DFT results

Calculations on SiGe (space group F-43m) doped with 3.7×10²⁰ cm⁻³ Mn occupying 1.56% of the Si sublattice (ordered alloy supercell, periodic charge-neutral doping, pristine r2SCAN lattice constants, SOC not included) with LAK on r2SCAN geometries (remark: not checked against measurements; the valence band edge is ill-defined) yield a calculated majority-channel Mn d gap-level centroid, E − E_VBM of 0.060 eV, a calculated minimum energy of the spin-majority Mn d level in the band gap, measured from the valence band maximum of 0.04 eV, a calculated top of the majority-spin Mn d impurity band in the band gap, measured from the valence band maximum of 0.080 eV, a filling of the majority-spin Mn d level in the gap of 98 % and a share on Mn of the majority-spin Mn d level in the gap of 26 %.